| Formula | Symmetry | Case | Functional | Remark | Result | measured |
|---|---|---|---|---|---|---|
| ZnAl4ON4 | Cmc21 | - | r2SCAN | - | lattice thermal conductivity in its best direction at 300 K by the Boltzmann equation in r2SCAN 57.12 W/(m K) | - |
| AgZn2BO4 | I-42m | - | r2SCAN | - | lattice thermal conductivity along a at 300 K by the Boltzmann equation in r2SCAN 7.32 W/(m K); lattice thermal conductivity along b at 300 K by the Boltzmann equation in r2SCAN 7.32 W/(m K); lattice thermal conductivity along c at 300 K by the Boltzmann equation in r2SCAN 5.32 W/(m K); free path beyond which half of the heat is carried at 300 K by the Boltzmann equation in r2SCAN 42.4 nm; mean lattice thermal conductivity with one isotope of each element at 300 K by the Boltzmann equation in r2SCAN 6.82 W/(m K); share of the heat-carrying phonons' scattering that is by four-phonon collisions at 300 K by the Boltzmann equation in r2SCAN 12.9 % | - |
| wurtzite gallium(III) arsenide | - | - | HSE06 | - | computed least direct gap 1.33 eV | GaAs (zincblende, F-43m): band gap 1.42 eV (298 K) |
| Li5Sc4TiRh4TlSn5 | I-4 | - | r2SCAN | - | density 7.13 g/cm³; energy above competing phases 26 meV/atom; cohesive energy 4.14 eV/atom | - |
| Ba4As3 | I-43d | - | r²SCAN+rVV10 | - | volume 34.8 Å³ per atom | - |
| Li3NiIr5Zn (20-1) surface | Cm | no spin | PBEsol | - | surface energy 1.85 J/m² | - |
| Ca3PbTe4 | Pm-3m | (210) surface | r²SCAN+rVV10 | - | surface energy 0.60 J/m² | - |
| K5TeSe2 | I4/m | - | HSE06+D3 | - | computed least direct gap 1.07 eV; computed band gap with spin-orbit coupling 0.84 eV; density 3.26 g/cm³; energy above competing phases 10 meV/atom | - |
| Mo2Te3Se | P63/mmc | temperature: 900, bands: hse06, carriers: electrons, doping: 19 | perturbation theory (r²SCAN) | - | electronic permittivity, as AMSET was given it 14.9 | - |
| m-Co4Al13 | C2/m | gap: HSE06 | an index that was given by hand | with an index that was given by hand | mask's difference in best focus between two pitches 6.7 nm; thickness for an optical density of 3 at 193 nm 40 nm; contrast of the mask's dense lines 93.5 %; film's refractive index n at 193 nm 2.00; film's extinction coefficient k at 193 nm 2.64 | - |
| NaAgSe2 | C2/m | - | r²SCAN+rVV10 | - | volume 25.4 Å³ per atom | - |
| YCo4Sn3Sb9 | R3 | temperature: 300, bands: hse06, carriers: electrons, doping: 19 | r²SCAN's bands fitted to HSE06's (with spin-orbit coupling) | - | band gap of the bands used, in HSE06 with spin-orbit coupling 0.22 eV | - |